DFT results

Within DFT-PBEsol, Ta_{Sn} in Cu3Au-type Ni3Sn (1 out of 8) is found to have an average DOS within approximately ±0.4 eV of the Fermi level of 0.608 states/eV per atom.
Cu_{Pd} (next to 4 Fe and 8 Ni) in tetragonal MnFePd2Ni4 [P4/mmm, no. 123] (25% Cu-doped, under +0.5% (001) epitaxial strain) was studied in DFT-r2SCAN, where its average DOS within approximately ±0.4 eV of the Fermi level equals 0.531 states/eV per atom, its cell spin magnetic moment equals 20.24 μ_B and its maximum atom-resolved spin moment equals 3.833 μ_B.
Within DFT-r2SCAN, tetragonal Cr2MnPd9 [P4/mmm, no. 123] is found to have an average DOS within approximately ±0.4 eV of the Fermi level of 1.150 states/eV per atom, a spin polarisation near the Fermi level of 30.72 % and a maximum atom-resolved spin moment of 4.315 μ_B.
H_{i}⁰ in orthorhombic TaPt2 [Immm, no. 71] (supercell size: 27 atoms) was studied in DFT-HSE06, where its average DOS within approximately ±0.4 eV of the Fermi level equals 0.399 states/eV per atom.
Bi_{Ga} in hexagonal GaTe [P6_3/mmc, no. 194] (1 out of 16) was studied in rVV10, where its average DOS within approximately ±0.4 eV of the Fermi level equals 0.071 states/eV per atom.
Within r²SCAN-L, Zn_{i}⁰ in trigonal Ca3ZnAl3Sn2 [P31m, no. 157] (supercell size: 27 atoms) is found to have an average DOS within approximately ±0.4 eV of the Fermi level of 0.338 states/eV per atom.
Nb substituting for V in V3Co [Pm-3n] (1 in 24) was studied in r²SCAN+rVV10, where its average DOS within approximately ±0.4 eV of the Fermi level equals 0.934 states/eV per atom.
Within OFR2, L12 YbPd3 is found to have an average DOS within approximately ±0.4 eV of the Fermi level of 0.778 states/eV per atom.
Within r²SCAN+SOC, Vac_{Pd}⁰ (site 1 of 2) in tetragonal TiPd3 [I4/mmm, no. 139] (supercell size: 32 atoms) is found to have an average DOS within approximately ±0.4 eV of the Fermi level of 0.588 states/eV per atom.
Within DFT-PBEsol, Ir_{W}⁰ in tetragonal W2Ir9Pd [P4/mmm, no. 123] (supercell size: 48 atoms) is found to have an average DOS within approximately ±0.4 eV of the Fermi level of 0.729 states/eV per atom.
Within DFT-r2SCAN, P_{Te} in tetragonal PbTe2 [I4/mcm, no. 140] (1 out of 16) is found to have an average DOS within approximately ±0.4 eV of the Fermi level of 0.243 states/eV per atom.
Nb substituting for Zr in ZrAuZn4 [P6/mmm] (1 in 6) was studied in DFT-PBEsol, where its average DOS within approximately ±0.4 eV of the Fermi level equals 0.400 states/eV per atom.
Sb_{Se} (next to 2 Nb and 1 Rh) in monoclinic RhNbSe2Te2 [Pm, no. 6] (1 out of 8) was studied in rev-vdW-DF2, where its average DOS within approximately ±0.4 eV of the Fermi level equals 0.308 states/eV per atom.
Within r²SCAN+rVV10+SOC, orthorhombic Ba5Sn2Bi [Fmmm, no. 69] is found to have an average DOS within approximately ±0.4 eV of the Fermi level of 0.457 states/eV per atom.
Au_{Pd} in hexagonal Zr2PtPdAl2 [P-6m2, no. 187] (1 out of 6) was studied in DFT-PBEsol, where its average DOS within approximately ±0.4 eV of the Fermi level equals 0.584 states/eV per atom.
Within r²SCAN+SOC, Pb substituting for Si in Sr5Ge2Si [I4/mcm] (1 in 4) is found to have an average DOS within approximately ±0.4 eV of the Fermi level of 0.428 states/eV per atom.
S_{Se} in orthorhombic Sc3SiSe2 [Immm, no. 71] (doped with 10% sulfur) was studied in r²SCAN+D3(BJ)-ATM, where its average DOS within approximately ±0.4 eV of the Fermi level equals 0.323 states/eV per atom.
orthorhombic LaCuNiGe2 [Cmme, no. 67] was studied in MS-PBEl, where its average DOS within approximately ±0.4 eV of the Fermi level equals 0.427 states/eV per atom.
Within DFT-HSE06, Pb_{Al} (site 1 of 4) in trigonal ordered Sr0.75Ca0.25Al2 [P3m1, no. 156] (1 out of 24) is found to have an average DOS within approximately ±0.4 eV of the Fermi level of 0.414 states/eV per atom.
Within DFT-r2SCAN, Li_{Ga} in D019 Fe3Ga (1 out of 6) is found to have an average DOS within approximately ±0.4 eV of the Fermi level of 0.626 states/eV per atom, a spin polarisation near the Fermi level of -47.34 %, a cell spin magnetic moment of 45.31 μ_B and a maximum atom-resolved spin moment of 2.699 μ_B.
A15 Cr3Rh was studied in r²SCAN-L, where its average DOS within approximately ±0.4 eV of the Fermi level equals 1.473 states/eV per atom.
Zn_{Sc}⁰ in cubic LaScZn4 [F-43m, no. 216] (supercell size: 24 atoms) was studied in DFT (LDA), where its average DOS within approximately ±0.4 eV of the Fermi level equals 0.682 states/eV per atom.
Vac_{Sr}⁰ (site 2 of 2) in trigonal Sr3NbFe2O9 [P-3m1, no. 164] (supercell size: 45 atoms) was studied in v2-sregTM, where its average DOS within approximately ±0.4 eV of the Fermi level equals 0.193 states/eV per atom, its spin polarisation near the Fermi level equals -33.52 %, its cell spin magnetic moment equals 23.29 μ_B and its maximum atom-resolved spin moment equals 3.398 μ_B.
Within DFT-PBEsol, Al_{Ge} in tetragonal LaPd4Ge2 [P4_2/mnm, no. 136] (1 out of 8) is found to have an average DOS within approximately ±0.4 eV of the Fermi level of 0.534 states/eV per atom.
Within OFR2, In_{Mg} (site 3 of 3) in tetragonal Mg5Pd4Sn [P4/mmm, no. 123] (1 out of 20) is found to have an average DOS within approximately ±0.4 eV of the Fermi level of 0.329 states/eV per atom.
Within r²SCAN+SOC, Y_{Pd}⁰ (site 3 of 4) in tetragonal YTi2Pd9 [P4/mmm, no. 123] (supercell size: 24 atoms) is found to have an average DOS within approximately ±0.4 eV of the Fermi level of 0.448 states/eV per atom.
tetragonal HfNbTi3C5 [I4mm, no. 107] was studied in r²SCAN+rVV10, where its average DOS within approximately ±0.4 eV of the Fermi level equals 0.210 states/eV per atom.
Fe_{Co} (next to 9 Co and 3 Cu) in rhombohedral Co3Ni3Cu [R3m, no. 160] (doped with 16.7% iron) was studied in BEEF-vdW, where its average DOS within approximately ±0.4 eV of the Fermi level equals 1.108 states/eV per atom, its spin polarisation near the Fermi level equals -61.18 %, its cell spin magnetic moment equals 13.88 μ_B and its maximum atom-resolved spin moment equals 2.256 μ_B.
Within DFT-r2SCAN, Bi_{Ta} in tetragonal Sr3Ta2O7 [I4/mmm, no. 139] (1 out of 4) is found to have an average DOS within approximately ±0.4 eV of the Fermi level of 0.278 states/eV per atom.
In substituting for Mg in MgY3Zn4 [R-3m] (1 in 4) was studied in DFT-r2SCAN, where its average DOS within approximately ±0.4 eV of the Fermi level equals 0.545 states/eV per atom.
Co_{Ni} (6-fold site) in trigonal Ni2AgAl3 [P3m1, no. 156] (1 out of 8) was studied in DFT-r2SCAN, where its average DOS within approximately ±0.4 eV of the Fermi level equals 0.508 states/eV per atom.
A neutral Bi vacancy in YIrBi [P31m] (27-atom cell) was studied in DFT-PBEsol, where its average DOS within approximately ±0.4 eV of the Fermi level equals 0.477 states/eV per atom.